[PET-OMAD-S (machine-learned potential)] SiGe5 (space group I-4m2): volume per atom = 22.2 Å^3/atom